* Ti7Se (Fm-3m): DFT (r2SCAN) heat of formation -0.1 eV/atom
* BiGaS3 (Ama2): r2SCAN+rVV10 net magnetic moment μ 0.0 μB per atom
* arsenic pentaselenide (As2Se5) (P-1): DFT (r2SCAN) B_0 9 GPa
* CsCl-type VMn, (1 1 0) facet: DFT (r2SCAN) surface energy per unit area 2.2 J/m2
* Mg2ZnO3 (Cmc21): r2SCAN+rVV10 calculated bandgap energy 3.1 eV
* GdNi4Al (Cmmm): DFT (r2SCAN) net magnetic moment μ 1.2 μB per atom
* CaW5B18 (P3m1): DFT (r2SCAN) modulus of elasticity in shear 191 GPa, Young's modulus 440 GPa
* KCeS2 (R-3m): DFT (r2SCAN) modulus of elasticity in shear 25 GPa, Young's modulus 63 GPa
* Li2CaSnO4 (I-42m): hybrid DFT (HSE06) calculated bandgap energy 4.5 eV
* yttrium orthovanadate (YVO4) (Cmcm), neutral O vacancy, O-rich growth conditions: DFT (r2SCAN) E_f 5.2 eV
* dichromium carbide (Cr2C) (Pnnm), spin polarization neglected: DFT (r2SCAN) mean atomic volume 10 A^3/atom
* YPd5P (P4/mmm): DFT (r2SCAN) crystal density 9.53 g cm⁻³, decomposition energy (negative if stable) 11 meV per atom, E_coh 4.78 eV/atom, density of states at the Fermi energy 0.32 per eV per atom